Computed values

1. Ga2Al2B3P7 (space group Cm), neutral B vacancy (site 1 of 3), 42-atom cell: HSE06 (remark: doubtful: the moment doesn't fit the electron count, so bands are partly filled on this k-mesh) computed gap between filled and empty levels 0.000 eV, net spin moment of the cell 1.5 μB, largest spin moment on one atom 0.218 μB
2. ordered Hg$_{0.6}$Zn$_{0.4}$Te (space group Cm, No. 8): PBEsol computed gap between filled and empty levels 0.000 eV
3. CdZnGeO4 (space group Cm), neutral Ge vacancy (6-fold site), 28-atom cell: PBE0 computed gap between filled and empty levels 1.916 eV, net spin moment of the cell 4 μB, largest spin moment on one atom 0.837 μB
4. Bi$_{2}$SbGaTe$_{6}$, substitutional P on the Te site (site 5 of 6) in a sheet, 1 in 12: r²SCAN computed gap between filled and empty levels 0.000 eV
5. HgZnSe2 (space group P3m1): r²SCAN computed gap between filled and empty levels 0.024 eV
6. ordered PbS$_{0.5}$Se$_{0.5}$ (space group Pmmm, No. 47), substitutional Sb on the Se site (site 2 of 2), 1 in 6: LDA computed gap between filled and empty levels 0.000 eV
7. chalcopyrite CuInSe2 (space group I-42d): PBEsol+D3(BJ) computed gap between filled and empty levels 0.015 eV
8. In2Ga2P3Sb (space group P1): r²SCAN computed gap between filled and empty levels 0.153 eV
9. pyrochlore calcium pyroniobate, substitutional Cu on the Ca site, 1 in 8: HSE06 computed gap between filled and empty levels 2.656 eV, net spin moment of the cell 1 μB, largest spin moment on one atom 0.749 μB
10. SrMnF$_{5}$ (space group C2/c, No. 15): CAM-B3LYP (remark: not the ground state) computed gap between filled and empty levels 6.817 eV, largest spin moment on one atom 3.427 μB
11. cadmium oxide (space group I4/m, No. 87): LDA computed gap between filled and empty levels 0.149 eV
12. Ra$_{2}$MgMoO$_{6}$ (space group Fm$\bar{3}$m, No. 225), neutral Ra vacancy, 30-atom cell: PBEsol computed gap between filled and empty levels 0.000 eV
13. In$_{3}$GaAl$_{4}$Sb$_{8}$ (space group Pm, No. 6), neutral Sb vacancy (site 1 of 8), 32-atom cell: HSE06 computed gap between filled and empty levels 0.000 eV
14. Pb$_{6}$SnS$_{7}$ (space group Immm, No. 71), neutral antisite Sn on the Pb sublattice (site 3 of 3), 28-atom cell: PBEsol (remark: doubtful: it relaxed to a cell whose proportions differ from the given one's by over 8%) computed gap between filled and empty levels 0.049 eV
15. tetragonal scheelite BVO (space group I4$_{1}$/a, No. 88), substitutional Ru on the vanadium site, 1 in 4: r²SCAN (remark: doubtful: the moment doesn't fit the electron count, so bands are partly filled on this k-mesh) computed gap between filled and empty levels 0.000 eV
16. VTaO4 (space group C2/m), neutral O vacancy (site 2 of 4), 36-atom cell: r²SCAN computed gap between filled and empty levels 0.117 eV